formula	space group	system	theory	remark	result
gaseous TiFCl3	-	name: trichlorofluorotitanium	G0W0@ωB97X-D3(BJ)//ωB97X-D3(BJ)	not checked against measurements	binding energy of occupied level 1 (counted from the highest, with levels of like energy grouped) 12.1 eV; binding energy of occupied level 2 (counted from the highest, with levels of like energy grouped) 12.4 eV; binding energy of occupied level 3 (counted from the highest, with levels of like energy grouped) 13.2 eV; binding energy of occupied level 4 (counted from the highest, with levels of like energy grouped) 13.7 eV; binding energy of occupied level 5 (counted from the highest, with levels of like energy grouped) 14.1 eV; binding energy of occupied level 6 (counted from the highest, with levels of like energy grouped) 16.0 eV
gas-phase dissociative ionization e⁻ + MnCp(CO)2(N2) → MnCp(CO)2 + N2⁺ + 2 e⁻	-	-	B2GP-PLYP-D3(BJ)//ωB97X-D3(BJ)	this method's mean absolute error is over its lab check's limit; the double hybrid and the other functionals disagree; a ground state's spin is unsure; spin-contaminated	thermochemical threshold energy at 0 K 17.45 eV
tungsten monocarbide (WC)	No. 187	WC-type structure, under a constant hydrostatic pressure of 8 GPa, in tension along [2-1-10], other stresses relaxed, stress and strain counted from the hydrostatic state	r2SCAN	-	transverse strain (along [0001], at 30% tensile strain) -3.5 %
lone Ni adatom on biaxially stretched single-layer MoS₂ (3% tensile strain)	-	-	rev-vdW-DF2	the same calculation in r2SCAN+rVV10 missed its lab check on barriers	hopping diffusion barrier in the easiest direction 0.746 eV